Simulation summary

Calculations on a Nb–H defect pair (Nb_Zr–H_i) in monoclinic ZrO2 (charge -1, spin 1/2, about C1 symmetry, nucleus: Zr with 7 O at 2.07 to 2.27 Å, 3.53 Å from the atom with the most spin) with DD-PBE0 on HSE06 geometries (remark: hardly checked against measurements for such a metal; the isotropic part is numerically unsure by about 3 MHz; the isotropic part lacks core polarization) yield a ⁹¹Zr isotropic hyperfine coupling constant of -4.79 MHz.